First-principles data

Sr2CaAlO4F in Fmmm | DFT-r2SCAN | static dielectric constant 15.8